First-principles data

compound; symmetry; case; functional; remark; Ir 4f core-level binding energy shift relative to substitutional Ir on the Si site in charge state +1 [eV]; Ir 4f initial-state CLS vs. Ir_Si (q = +1) [eV]; final-state screening term in ΔEB(Ir 4f) relative to Ir_Si(q = +1) [eV]
4H-SiC; P63mc; interstitial Ir, 4H polytype, charge +1, atom: Ir with 3 C at 1.83 to 2.16 Å and 4 Si at 2.18 to 2.46 Å, part of the defect; r2SCAN ΔSCF; "such values missed their lab check, which had only other elements; the frozen core may make Ir's shifts too large"; -0.97; -1.07; 0.10